{"formula": "H-passivated Si(100)-2×1 with each dimer atom bonded to one H", "case": "reaction hexyne → C6H10* (in which the surface's Si-Si bond parts; hexyne = 3-hexyne), 1.18 nm² cell, gas at 10 Pa", "xc": "transition-state theory on rev-vdW-DF2//r2SCAN+rVV10", "remark": "this method missed its lab check on sticking probabilities; with estimated vibrations", "log10 of net reaction events per site per second at 150 °C, disregarding competing reactions": -17.3, "log10 of net reaction events per site per second at 250 °C, disregarding competing reactions": -14.2, "log10 of net reaction events per site per second at 350 °C, disregarding competing reactions": -12.0, "log10 of net reaction events per site per second at 450 °C, disregarding competing reactions": -10.4}
{"formula": "CCO/W(110)", "xc": "r2SCAN+rVV10//rev-vdW-DF2", "remark": "the same calculation in rev-vdW-DF2 missed its lab check", "formation energy w.r.t. CH4(g) + H2O(g) + H2(g) [eV]": 1.85}
{"formula": "Al", "sg": "Fm-3m", "case": "in shear on (110) along [001], other stresses relaxed", "xc": "r²SCAN", "remark": "past the first instability in r2SCAN", "interatomic distance of the Al-Al neighbours stretched most by the load at 21% strain in shear [Å]": 3.087, "interatomic distance of the Al-Al neighbours stretched most by the load at 24.5% strain in shear [Å]": 3.144, "interatomic distance of the Al-Al neighbours stretched most by the load at 28% strain in shear [Å]": 3.204, "interatomic distance of the Al-Al neighbours stretched most by the load at 31.5% strain in shear [Å]": 3.268, "interatomic distance of the Al-Al neighbours stretched most by the load at 35% strain in shear [Å]": 3.336}
{"formula": "bare wurtzite ZnO(10-10) surface", "case": "surface O atom (bonded to 3 Zn, and to Hf of the adsorbate; 1.0 Å below the adsorbate-free surface's top heavy atom; one of 2 alike) beside the adsorbed product of the step HfCl3* → HfCl2* + Cl* (earlier: HfCl4 dissociates at its bond to Cl), coverage 0.75 per nm²", "xc": "r2SCAN on r2SCAN+rVV10 geometries", "remark": "the product may have lower forms", "O Bader charge (ground state) [e]": -1.29, "O Bader charge (core-hole state, incl. hole charge) [e]": -0.81}